Simulation summary

Task: estimate the PET-MAD-S 1.6 (machine-learned potential) result for GaAlBSb3 [P3m1].
Answer: stiffness matrix element C44 30.97 GPa